At the B2GP-PLYP-D3(BJ)//ωB97X-D3(BJ) level, the gas-phase dissociative ionization e⁻ + TeCl(NHMe) → TeCl⁺ + NHMe + 2 e⁻ (remark: not checked against measurements) shows a thermodynamic energy threshold E$_{thr}$ at 0 K of 10.99 eV.

According to GGA-PBEsol, O atoms randomly occupying interstitial sites in Ta (#229) (N$_{defects}$/N$_{sites}$ = 3.0/100) has a typical O–O nearest-neighbor distance of 4.55 Å, a typical nearest-neighbor distance from O to Ta of 2.02 Å and a typical Ta–Ta nearest-neighbor distance of 2.80 Å.

According to optB88-vdW//r2SCAN+rVV10, HfI4 adsorbed on a full inhibitor layer of acetic acid (bound by AcOH → C2H3O2* + ½ H2; 7.6 per nm²), less one molecule per cell, on bare Ru(0001) (1.57 nm² cell) (remark: not checked against measurements) has an E$_{ads}$ of the molecule (negative = bound) of -0.59 eV.

According to harmonic transition-state theory on RPBE//rev-vdW-DF2, the reaction Al(EtCp)I* → AlI* + (EtCp)* on Al/Ni-terminated NiAl(110) has a log10 of the forward rate coefficient in s⁻¹ at 200 °C of 4.9, a log10 of the forward rate coefficient in s⁻¹ at 300 °C of 6.2, a log10 of the forward rate coefficient in s⁻¹ at 400 °C of 7.1 and a 300 °C reverse rate constant per site at unit coverages, log10(k/s⁻¹) of 10.3.

At the r²SCAN level, an O atom (bonded to 1 Ga and 2 Zn; to 2 Ga and 1 Zn without the defect; 3.24 Å from the defect) at an O vacancy (charge +2; the missing O was bonded to 1 In, 1 Ga and 2 Zn; nearest metals Zn at 2.4 Å, In at 2.5 Å, Zn at 2.7 Å, Zn at 2.9 Å and Ga at 3.0 Å) in amorphous In-Ga-Zn oxide (In:Ga:Zn = 1:1:2) (remark: such values missed their lab check; a learned potential made the glass; includes a lasting rearrangement of the glass) shows an electric quadrupole coupling constant C_Q of the O-17 nucleus of 4.90 MHz and an EFG tensor asymmetry of 0.50.

At the ωB97M-V//r2SCAN+rVV10 level, the reaction Hf* + Hdmae(g) → Hf(dmae)* + H* (on O) (dmae = 2-dimethylaminoethoxide) at a top Hf atom (originally bonded to 6 O) on unmodified ($\bar{1}$11) face of monoclinic-phase HfO$_2$ (cell area 1.31 nm²) (remark: not checked against measurements) shows a reaction energy ΔE for taking up the ligand of -2.97 eV.

At the transition-state theory on rev-vdW-DF2//r2SCAN+rVV10 level, HfCl4 adsorbed on a full inhibitor layer of aniline (bound by aniline + OH* → C6H6N* + H2O; 3.6 per nm²), less one molecule per cell, on wurtzite CoO(0001) with 5.7 bridging OH per nm² (a model of cobalt's native oxide) (1.40 nm² cell, gas at 10 Pa) (remark: not checked against measurements; this method nearly closes the oxide's gap; with estimated vibrations) shows a log10 θ$_{eq}$ of the intact molecule at 250 °C, neglecting reactions of 0.0.

At the r²SCAN level, polar orthorhombic (Pca21) Hf0.5Zr0.5O2 with V on 12.5% of the cation sites and N on 6.25% of the anion sites (stress-free, one quasi-random Hf14Zr14V4O60N4 cell, single domain, axis 1 the long one and 3 along the polarization as counted from fluorite) (remark: not checked against measurements; the polar phase is strongly distorted) shows a piezoelectric coefficient e$_{33}$ of -2.06 C/m2, a piezoelectric coefficient e$_{31}$ of -3.04 C/m2, a piezoelectric coefficient e$_{32}$ of -1.50 C/m2, a piezoelectric coefficient e$_{15}$ of -0.53 C/m2 and a piezoelectric coefficient e$_{24}$ of 0.59 C/m2.

According to binary-encounter-Bethe (BEB) theory on Hartree-Fock orbitals with an ωB97M-V threshold, gaseous GeH2I2 (name: diiodogermane) (remark: not checked against measurements) has a total cross section for ionization by electron impact at 10 eV of 0.120 Å², a total cross section for ionization by electron impact at 12 eV of 1.42 Å², a total cross section for ionization by electron impact at 15 eV of 4.13 Å², a total cross section for ionization by electron impact at 20 eV of 7.93 Å², a total cross section for ionization by electron impact at 30 eV of 12.2 Å² and a total cross section for ionization by electron impact at 50 eV of 14.4 Å².

At the rev-vdW-DF2 level, the elementary step CH$_3$CO* + * → CH$_3$* + CO* on Rh(111) (remark: this method missed its lab check) shows an activation barrier relative to the adsorbed reactant of 1.09 eV.

At the CCSD(T)//ωB97X-D3(BJ) level, the gas-phase dissociative electron attachment e⁻ + Hf(NMe2)(OH)2 → Hf(OH)2⁻ + NMe2 (remark: not checked against measurements) shows a thermodynamic energy threshold E$_{thr}$ at 0 K of 3.54 eV.

According to r2SCAN + T-matrix and Boltzmann transport, interstitial H in diamond-cubic Ge (Fd-3m) (charge +1, no free-carrier scattering, 1e20 defects/cm³) (remark: this method missed its lab check on dopants that give free carriers; rough, as an atom is too loosely held to be harmonic) has a κ$_L$ at 200 K of 79.2 W/mK, a κ$_L$ at 400 K of 39.2 W/mK and a κ$_L$ at 600 K of 25.8 W/mK.